Computed values

lanthanum niobium carbide LaNb4C4 in I4/m, #87; r2SCAN meta-GGA; volume per atom 14 A^3/atom